DFT results

formula  symmetry  functional  largest on-site spin moment (sphere-integrated) [μ_B]
K3Pa2NpN6  C2/m  r2SCAN  1.94
FePd9Ga2  P4/mmm  r2SCAN  3.58
PtIrO4  P2/m  r2SCAN  0.36
Ga₂Co₄Zr₃  C2/m  r2SCAN  1.15